Simulation summary

PBEsol run on MAX-phase InZr₂N, (0001) in-plane biaxial strain of +1.6% finished: cell volume per atom = 17.4 Å³ per atom
PBEsol run on ilmenite-type SnZnO₃ [R3̄] finished: cell volume per atom = 11.4 Å³ per atom